DFT results

Q: What does DD-PBE0 on HSE06 geometries give for C at the O position (CO) in bixbyite indium oxide (charge +3, spin 1/2, about C1 symmetry, nucleus: In with 5 O at 2.09 to 2.14 Å, 3.64 Å from the atom with the most spin) (remark: this charge is never the stable one)?
A: The ¹¹⁵In nuclear quadrupole coupling constant is 226 MHz and the local spin population from Voronoi analysis is 0.003 electrons.